Calculations on PdSnSe₂ (R3̄m, #166) with r2SCAN+rVV10 yield a G-modulus of 33 GPa and a modulus of elasticity in tension of 87 GPa.
With r2SCAN+U, we obtain for BaLa₂Cu₂O₆ (I4/mmm, #139) a G-modulus of 65 GPa and a modulus of elasticity in tension of 167 GPa.
Calculations on AgIn(SeO₄)₂ (C2/m, #12) with r2SCAN meta-GGA yield a G-modulus of 20 GPa and a modulus of elasticity in tension of 52 GPa.
With r2SCAN meta-GGA, we obtain for Ca₂Pd₂In (C2/c, #15) a G-modulus of 26 GPa and a modulus of elasticity in tension of 68 GPa.